compound, space group, case, theory, remark, core energy above that of the lowest structure in r2SCAN [eV/Å]
InN, P63mc, "threading edge (a-type) dislocation, Burgers vector 1/3⟨11-20⟩, line along [0001], glide plane (1-100), core structure: 5/7 ring, dipole array with cores 19 Å apart", LAK on r2SCAN geometries, "the same calculation in r2SCAN missed its lab check; the cell has little or no gap, so it may not be converged", 0.014